Simulation summary

Task: estimate the r²SCAN+D4 result for Pt3Cu2B in Cmcm, orthorhombic.
Answer: volume per atom 12.5 Å³/atom

Q: What does r2SCAN meta-GGA give for Cd3W4Se8Cl6 in P312?
A: The calculated electronic band gap is 1.63 eV.

Q: What does r2SCAN meta-GGA give for a neutral N vacancy defect in TiNb3N6 in P21/m, monoclinic (N-rich chemical potentials)?
A: The ΔE_f is 0.28 eV.

Task: estimate the r2SCAN meta-GGA result for La2Y5Hf6N15 in Cm, monoclinic.
Answer: G-modulus 100 GPa and Young's modulus of elasticity 254 GPa

Q: What does r2SCAN meta-GGA give for Pd5Ag6Sb in P4/mmm?
A: The calculated electronic band gap is 0.00 eV.

Task: estimate the the study of doping limits (r²SCAN+rVV10, against HSE06's band edges) result for Cs2AsP2 in Fmmm, orthorhombic.
Answer: p-type Fermi-level pinning energy above the valence-band maximum -0.55 eV and n-type doping limit below the CBM -0.42 eV

Task: estimate the r2SCAN meta-GGA result for Hg2Ta2O7 in Fd-3m.
Answer: G-modulus 82 GPa and Young's modulus of elasticity 214 GPa

Q: What does r2SCAN meta-GGA give for Ag2AuAl in F-43m, cubic?
A: The G-modulus is 16 GPa and the Young's modulus of elasticity is 46 GPa.

Task: estimate the r2SCAN meta-GGA result for MgRhCuSn in F-43m, cubic.
Answer: bulk elastic modulus 129 GPa

Task: estimate the r2SCAN meta-GGA result for Sc2Hf6Ga3C4Br in P-6m2, hexagonal.
Answer: E_f -0.92 eV atom⁻¹

Q: What does r²SCAN+rVV10 give for Pr2TeSe2 in I-42d?
A: The E_f is -2.01 eV atom⁻¹.

Task: estimate the r2SCAN meta-GGA result for the (001) surface of CsSc4Ir2Sn2 in P4/mmm.
Answer: work function Φ 1.74 eV